Calculated properties

WC gives cubic Ni2Ti (space group Fd-3m, No. 227) (+0.8% uniaxial strain parallel to [001]) a mean density of states in a window of roughly ±0.2 eV centred on E_F of 1.340 states/eV per atom.